Computed values

orthorhombic cobalt monoboride (CoB) (space group Pnma) was studied in HSE06 hybrid DFT, where its bulk modulus K equals 343 GPa. The (110) surface of Nb2CrRuN2 (space group P4mm) (8.5 Å film) was studied in HSE06 hybrid DFT, where its calculated energy band gap equals 0.00 eV. Within DFT-LDA, Ga7AlSe5S3 (space group P3m1) is found to have a calculated largest Eg near the Fermi energy of 1.065 eV and a calculated energy of the lowest unoccupied state relative to the highest occupied state of 1.065 eV. The (11-20) surface of Co2AgAl4 (space group R3m) (4.2 Å film) was studied in DFT (PBEsol), where its near-Fermi-level density of states (DOS, window half-width ≈ 0.2 eV) equals 0.837 states/eV per atom, its DOS spin polarization near EF equals -33.55 % and its maximum local spin moment equals 1.591 μB. The (100) surface plane of tetragonal Ga2Ni5Sb (space group I4/mmm) (3.7 Å film) was studied in DFT-LDA (remark: doubtful: the average over energy may be far from the value at the Fermi level itself, and can even change the other way), where its near-Fermi-level density of states (DOS, window half-width ≈ 0.2 eV) equals 0.604 states/eV per atom. Within DFT (PBEsol), the (0001) surface plane of trigonal IrMg6Pd2 (space group P-3m1) (8.5 Å film) is found to have a work function φ of 3.09 eV. Ti3Ga2N (space group P4132) was studied in DFT (PBEsol), where its heat of formation equals -1.03 eV atom⁻¹. A substitutional yttrium impurity at the calcium site (Y_Ca) in tetragonal BaCaMn2O5 (space group P4/mmm) (1 in 4) was studied in PBEsol+DMFT (remark: not the ground state), where its maximum dynamically screened moment of a d shell in the paramagnetic state equals 3.954 μB and its largest equal-time local magnetic moment of any d shell equals 4.052 μB. Within MACE-MPA-0 (machine-learned potential), PdNiCuIn2 (space group P3m1) is found to have a heat of formation of -0.16 eV atom⁻¹. Within r2SCAN+SOC, neutral interstitial nitrogen (N_i) in monoclinic Ir4SrZn8 (space group C2/m) (26-atom cell) is found to have a near-Fermi-level density of states (DOS, window half-width ≈ 0.4 eV) of 0.395 states/eV per atom. A neutral vacancy on the oxygen sublattice (V_O) (site 2 of 3) in orthorhombic potassium metatantalate (KTaO3) (space group Cmmm) (40-atom cell, from the pure elements) was studied in DFT-LDA (remark: doubtful: it includes the strain energy of another functional's geometry), where its E_form equals 6.53 eV. Within DFT (PBEsol), the (010) surface plane of orthorhombic Al2HfIr (space group Cmcm) (14.3 Å film) is found to have an E_surf of 2.01 J/m^2.